r2SCAN+U predicts that monoclinic CaCrP2O7 (space group P2_1/c) has a largest atomic moment of 3.09 μB, a magnetisation of 0.00 T and a lead of parallel spins over the best other order of -4 meV per magnetic atom. r2SCAN+U predicts that rhombohedral Cu2O3 (copper(III) oxide) (space group R-3c) has a largest atomic moment of 0.88 μB, a magnetisation of 0.00 T and a lead of parallel spins over the best other order of -99 meV per magnetic atom. r2SCAN predicts that triclinic Ta11CoSi4 (space group P-1) (remark: the magnetic order is undecided) has a largest atomic moment of 1.41 μB, a magnetisation of 0.07 T, a size of the spin polarisation at Fermi level of 2 % and a lead of parallel spins over the best other order of 1 meV per magnetic atom. r2SCAN+U gives Nb2V4O9 (space group P-3c1) a largest atomic moment of 2.11 μB, a magnetisation of 0.00 T and a lead of parallel spins over the best other order of -194 meV per magnetic atom. r2SCAN+U gives monoclinic FeV2O6 (space group C2/c) a largest atomic moment of 3.32 μB, a magnetisation of 0.00 T and a lead of parallel spins over the best other order of -5 meV per magnetic atom. r2SCAN predicts that orthorhombic Mn2PdAl2B2 (space group Cmmm) has a largest atomic moment of 2.52 μB, a magnetisation of 0.00 T, a size of the spin polarisation at Fermi level of 0.00 % and a lead of parallel spins over the best other order of -98 meV per magnetic atom. r2SCANh predicts that triclinic Ni3MnO6 (space group P-1) has a largest atomic moment of 2.49 μB, a magnetisation of 0.13 T and a lead of parallel spins over the best other order of -57 meV per magnetic atom. r2SCAN+U predicts that AlCrV2O8 (space group C2/m) has a largest atomic moment of 2.40 μB, a magnetisation of 0.00 T and a lead of parallel spins over the best other order of -1 meV per magnetic atom. r2SCAN+U gives monoclinic La5Mo2O12 (space group C2) a largest atomic moment of 1.04 μB and a magnetisation of 0.00 T. r2SCAN gives tetragonal Sr2FeCrAsO3 (space group P4/nmm) a largest atomic moment of 2.87 μB, a magnetisation of 0.00 T and a lead of parallel spins over the best other order of -142 meV per magnetic atom. r2SCAN predicts that MnScN2 (space group C2/m) (remark: the magnetic order is undecided) has a largest atomic moment of 3.19 μB and a magnetisation of 0.00 T. r2SCAN gives NaCoMnGeO6 (space group P312) (remark: the magnetic order is undecided) a largest atomic moment of 2.59 μB, a magnetisation of 0.00 T and a lead of parallel spins over the best other order of -5 meV per magnetic atom. r2SCAN+rVV10 gives monoclinic Pt2CrSe2 (space group P2/c) a largest atomic moment of 2.88 μB, a magnetisation of 0.00 T and a size of the spin polarisation at Fermi level of 0.00 %. r2SCAN+U predicts that rhombohedral MnPtRh2O6 (space group R3) has a largest atomic moment of 4.07 μB, a magnetisation of 0.00 T and a lead of parallel spins over the best other order of -5 meV per magnetic atom. r2SCAN+U gives tetragonal Ac2CuO4 (space group P4/nmm) a largest atomic moment of 0.59 μB, a magnetisation of 0.00 T and a lead of parallel spins over the best other order of -159 meV per magnetic atom. r2SCAN+rVV10 gives monoclinic Ni2Ir2Cu (space group C2/m) (remark: the magnetic order is undecided) a largest atomic moment of 0.56 μB, a magnetisation of 0.33 T, a size of the spin polarisation at Fermi level of 9 % and a lead of parallel spins over the best other order of 4 meV per magnetic atom. r2SCAN predicts that monoclinic MnVS3 (space group P2_1/m) has a largest atomic moment of 3.67 μB, a magnetisation of 0.00 T and a size of the spin polarisation at Fermi level of 0.00 %. r2SCAN+U gives orthorhombic CaNi2PdO6 (space group Cmmm) a largest atomic moment of 0.70 μB, a magnetisation of 0.00 T and a size of the spin polarisation at Fermi level of 92 %. r2SCAN gives rhombohedral Ba6Gd2Te3O18 (space group R-3m) (remark: the magnetic order is undecided) a largest atomic moment of 6.81 μB, a magnetisation of 0.00 T and a lead of parallel spins over the best other order of 0.0 meV per magnetic atom. r2SCAN+U predicts that monoclinic CuHgF5 (space group C2/c) has a largest atomic moment of 1.16 μB, a magnetisation of 0.00 T and a lead of parallel spins over the best other order of -100 meV per magnetic atom. r2SCAN gives rhombohedral MnFe3Si4 (space group R3) a largest atomic moment of 2.23 μB, a magnetisation of 0.68 T, a size of the spin polarisation at Fermi level of 80 % and a lead of parallel spins over the best other order of 12 meV per magnetic atom. r2SCAN predicts that tetragonal Li2MgMn3GeAs2 (space group P4/nmm) has a largest atomic moment of 3.77 μB, a magnetisation of 0.00 T, a size of the spin polarisation at Fermi level of 0.00 % and a lead of parallel spins over the best other order of -357 meV per magnetic atom. r2SCAN gives orthorhombic BaNb3O8 (space group Amm2) (remark: the magnetic order is undecided) a largest atomic moment of 0.12 μB, a magnetisation of 0.04 T, a size of the spin polarisation at Fermi level of 27 % and a lead of parallel spins over the best other order of 2 meV per magnetic atom. r2SCAN gives orthorhombic Fe3Se (space group Pmmn) (remark: the magnetic order is undecided) a largest atomic moment of 3.01 μB, a magnetisation of 1.49 T, a size of the spin polarisation at Fermi level of 6 % and a lead of parallel spins over the best other order of 2 meV per magnetic atom. r2SCAN gives triclinic NiCo3O7 (space group P-1) a largest atomic moment of 0.83 μB, a magnetisation of 0.12 T, a size of the spin polarisation at Fermi level of 100 % and a lead of parallel spins over the best other order of -91 meV per magnetic atom. r2SCAN+U gives InWO4 (space group Cmmm) (remark: the magnetic order is undecided) a largest atomic moment of 0.45 μB, a magnetisation of 0.16 T and a lead of parallel spins over the best other order of 0.0 meV per magnetic atom. HSE06 gives ScVO3 (space group Pnma) a largest atomic moment of 1.51 μB, a magnetisation of 0.00 T and a lead of parallel spins over the best other order of -2 meV per magnetic atom. r2SCAN+rVV10 gives tetragonal MgCoGa2 (space group I4/mmm) (remark: the magnetic order is undecided) a largest atomic moment of 0.52 μB, a magnetisation of 0.00 T, a size of the spin polarisation at Fermi level of 0.00 % and a lead of parallel spins over the best other order of -2 meV per magnetic atom. r2SCAN+D4 predicts that cubic ZrNb2 (space group Fd-3m) (remark: the magnetic order is undecided) has a largest atomic moment of 0.14 μB, a magnetisation of 0.08 T, a size of the spin polarisation at Fermi level of 15 % and a lead of parallel spins over the best other order of 2 meV per magnetic atom. r2SCAN+rVV10 predicts that orthorhombic CuPt3O4 (space group Cmmm) (remark: the magnetic order is undecided) has a largest atomic moment of 0.43 μB, a magnetisation of 0.06 T, a size of the spin polarisation at Fermi level of 71 % and a lead of parallel spins over the best other order of 0.0 meV per magnetic atom. r2SCAN gives monoclinic MnVO3 (space group Cc) a largest atomic moment of 3.35 μB, a magnetisation of 0.00 T and a lead of parallel spins over the best other order of -14 meV per magnetic atom. r2SCAN predicts that rhombohedral AgUS3 (space group R-3) has a largest atomic moment of 1.23 μB, a magnetisation of 0.00 T and a lead of parallel spins over the best other order of -13 meV per magnetic atom.